At the HSE06-D3//r2SCAN+rVV10 level, acetic acid adsorbed on bare Si(111), with adatoms and rest atoms (2×2) (coverage 0.65 per nm², reacted: 1 of its O on 1 Si, 1 of its C on 1 Si, inserted into a surface bond, and in the surface 1 Si-Si bond opened) (remark: the same calculation in r2SCAN+rVV10 missed its lab check; other products may be lower) shows an energy change on reactive adsorption of the gas-phase molecule (negative if exothermic) of -1.51 eV.
At the r²SCAN level, an O atom (bonded to 4 In; 4.00 Å from the defect) at an O vacancy (charge +2; the missing O was bonded to 3 In and 1 Ga; nearest metals In at 1.9 Å, In at 2.2 Å, Ga at 2.4 Å, In at 2.6 Å and In at 3.3 Å) in amorphous In-Ga mixed oxide with a molar In-to-Ga ratio of 3:1 (remark: such values missed their lab check; a learned potential made the glass; the sign means little, as η is near 1) shows a ¹⁷O QCC (C_Q) of -2.38 MHz and an EFG tensor asymmetry of 0.91.
According to harmonic transition-state theory on r2SCAN+rVV10//rev-vdW-DF2, the reaction Al(CH3CH(CH2)CH3)2(iPr-amd)* → Al(CH3CH(CH2)CH3)(iPr-amd)* + CH3CH(CH2)CH3* on Al-terminated NiAl(100) (iPr-amd: N,N'-diisopropylacetamidinate) (remark: the same calculation in rev-vdW-DF2 missed its lab check on barriers) has a log₁₀ of the forward rate constant kf (s⁻¹) at 200 °C of 6.5, a log₁₀ of the forward rate constant kf (s⁻¹) at 300 °C of 7.7, a log₁₀ of the forward rate constant kf (s⁻¹) at 400 °C of 8.4, a base-10 logarithm of the per-site reverse rate constant in s⁻¹ at 300 °C and unit coverages of -5.6 and a log10 of the probability of reaction per surface impingement from the gas at 300 °C of 0.0.
According to ωB97M-V/SMD//B3LYP-D4, Si-N bond scission by aqueous HF in SiF3-NHSiH3 (a model cluster for Si3N4) (associative attack at 1 molar etchant, with 2 more water molecules included explicitly) (remark: this method missed its lab check; rough, as its top isn't a saddle; ωB97M-V's Si-N barriers are far below those from measured etch rates) has a ΔG‡(25 °C, largest rise from reactants or any earlier minimum) of 45.8 kJ mol⁻¹ and a log10 of the reaction rate per bond in 1/s from the Eyring equation at 25 °C with 1 M etchant of 4.8.
According to LAK ΔSCF on r2SCAN geometries, an In atom (neighbours O at 2.03, 2.08, 2.09 and 2.20 Å; nearest metal Zn at 3.10 Å; 2.44 Å from the defect) at an O vacancy (charge +2; the missing O was bonded to 1 In, 1 Ga and 1 Zn; nearest metals Zn at 2.3 Å, In at 2.4 Å, Ga at 2.6 Å, In at 3.0 Å and In at 3.2 Å) in amorphous indium gallium zinc oxide with an atomic ratio of In:Ga:Zn = 2:3:1 (remark: not checked against measurements; a learned potential made the glass; includes a lasting rearrangement of the glass; without the cell's charged background, about 0.2 eV higher per unit of positive charge) has a ΔEB(In 3d) with respect to the pristine-film In average of 1.09 eV.
According to r²SCAN, the recoil ejection of NH3 from the surface of AlN(0001) with 3/4 ML NH2 and 1/4 ML NH3 on the Al top layer (NH3 recoiling as a unit along the outward normal, bound to the surface by 1 N–Al bond, its N initially 0.61 Å below the uppermost atom, 1.00 nm² supercell at 0 K) (remark: on a coarse k-mesh that may miss the band edges) has a calculated slab Eg before the momentum kick of 3.30 eV.
At the G0W0@ωB97X-D3(BJ)//ωB97X-D3(BJ) level, gaseous Te(SiH3)Cl (name: chloro(silyl)tellurium) (remark: not checked against measurements) shows an ionisation energy of occupied level 8, counted from the highest, degenerate levels grouped of 17.8 eV, an ionisation energy of occupied level 9, counted from the highest, degenerate levels grouped of 20.0 eV and an ionisation energy of occupied level 10, counted from the highest, degenerate levels grouped of 25.1 eV.
At the r2SCAN+rVV10 level, Sn(NMe2)4 adsorbed on hydroxylated wurtzite ZnO(0001), with 5.6 bridging OH per nm² (associative (non-dissociative) adsorption at 0.92 nm⁻²) (remark: not checked against measurements; the slab has an unscreened polarization field; a bond of the surface opens) shows a binding energy to the surface (negative if bound) of -2.88 eV.
According to PBE0-D3(BJ)/SMD//B3LYP-D4, Ge-Ge bond cleavage by F⁻ in the germanium cluster model GeH2(GeH3)-GeH3 in water (1 additional explicit water molecule(s), etchant 1 mol/L, direct mechanism without adduct) (remark: this method missed its lab check; with so few waters the separated reactants lie too high, so the etchant seems too reactive) has a Gibbs free energy of the reactant complex relative to the separated reactants at 25 °C of 24.7 kJ mol⁻¹, a relative Gibbs energy ΔG of the intermediate (bond cleaved, incoming group bound to the central atom, 25 °C, separated reactants as zero) of 104.8 kJ mol⁻¹, a free energy of the second transition state (Ge–O bond formation and hydrogen transfer) with respect to the isolated reactants at 25 °C of 127.1 kJ mol⁻¹ and a Gibbs free energy of the product complex relative to the separated reactants at 25 °C of 65.0 kJ mol⁻¹.
According to RPBE//rev-vdW-DF2, CH3CHCH3* → CH3CCH3* + H* on Al/Cu-terminated θ-CuAl2(101) (remark: not checked against measurements) has a surface reaction energy ΔE, each adsorbate in its own cell of 0.76 eV.
At the r2SCAN on HSE06 geometries level, an Y_Hf-Ta_Hf pair in ordered Hf0.5Zr0.5O2 in Pc (polar orthorhombic phase, Hf and Zr in alternate (001) planes, charge +1, spin 1/2, about C1 symmetry, nucleus: Zr with 7 O at 2.04 to 2.26 Å, 3.13 Å from the atom with the most spin) (remark: a lower, rearranged state exists; the isotropic part is numerically unsure by about 3 MHz; the isotropic part lacks core polarization; in a test radical the isotropic part was over 25% off the all-electron value) shows an isotropic ⁹¹Zr HFCC of 4.31 MHz.
According to optB88-vdW//rev-vdW-DF2, the reaction C2H2* → 2 CH* on Si-terminated ZrSi2(021) (axes c < a < b) (remark: not checked against measurements) has a surface reaction energy ΔE, each adsorbate in its own cell of -0.56 eV.